DFT results

r²SCAN on r²SCAN+rVV10 geometries run on amorphous SiO2 of ordinary density, built by bond switching, reaction Si-O + NH3 → Si-NH2 + H-O of one molecule with one Si-O bond, at the bond with the lowest transition state found (remark: barely checked against measurements; the glass is a bond-switching model; probably about 0.2 eV too low, to judge by coupled cluster on molecules) finished: activation barrier ΔE‡ referenced to the molecule's most stable precursor state at the bond = 1.05 eV
rev-vdW-DF2//r²SCAN+rVV10 run on Si(100)-(2×1) slab fully F-capped at the dimers, one F per dimer atom, etch step F2(g) → F (on a further Si) + F (on its neighbour Si and the site's own Ge), with the surface's Si-Ge (the named bond) parted (the first reaction of F2 near the Ge-Si back bond of (*Si)2(*SiF)GeF; Ge in place of the reacting Si atom), periodic surface cell, 1.18 nm² in area (remark: r2SCAN+rVV10 missed its lab check on barriers; another bond may react more easily) finished: intrinsic activation energy (relative to the adsorbed reactant) = 0.05 eV, saddle-point energy relative to the separated reactants = -0.08 eV, transition-state energy relative to the final state, E_TS − E_FS = 5.29 eV, overall activation energy, taken as the largest climb from any state to a later one = 0.05 eV